Task: estimate the vdW-DF2 result for Sr2AuAl (#160) (at the lattice parameters of Sr2PdAl).
Answer: density of states N(E) averaged over approximately EF ± 0.2 eV 1.040 states/eV per atom and average Fermi velocity 3.107 10⁵ m/s